Calculated properties

BaAg2PdF6 (No. 12) by r²SCAN => average net Bader charge per Ag atom 0.77 e, average net Bader charge per Ba atom 1.72 e, average net Bader charge per Pd atom 1.11 e, average net Bader charge per F atom -0.73 e
BaAuZn2Ga (No. 44) by r²SCAN => average net Bader charge per Ba atom 1.28 e, average net Bader charge per Au atom -0.91 e, average net Bader charge per Zn atom -0.11 e, average net Bader charge per Ga atom -0.14 e
Cu7GaSi2 (No. 139) by r²SCAN => average net Bader charge per Cu atom -0.06 e, average net Bader charge per Ga atom 0.19 e, average net Bader charge per Si atom 0.11 e
Ni2MnIrO8 (No. 65) by r2SCAN+U => average net Bader charge per Ni atom 1.48 e, average net Bader charge per Mn atom 2.05 e, average net Bader charge per Ir atom 2.33 e, average net Bader charge per O atom -0.92 e
La2ScVO6 (No. 14) by r2SCAN+U => average net Bader charge per La atom 2.13 e, average net Bader charge per Sc atom 2.05 e, average net Bader charge per V atom 1.94 e, average net Bader charge per O atom -1.38 e
Y2Ru2CP2 (No. 12) by r²SCAN => average net Bader charge per Y atom 1.74 e, average net Bader charge per Ru atom -0.14 e, average net Bader charge per C atom -1.26 e, average net Bader charge per P atom -0.98 e
Ce4GePo3 (I4/mmm) by r2SCAN+rVV10 => average net Bader charge per Ce atom 1.46 e, average net Bader charge per Ge atom -1.89 e, average net Bader charge per Po atom -1.31 e
PuPb2 (No. 141) by r²SCAN => average net Bader charge per Pu atom 1.11 e, average net Bader charge per Pb atom -0.56 e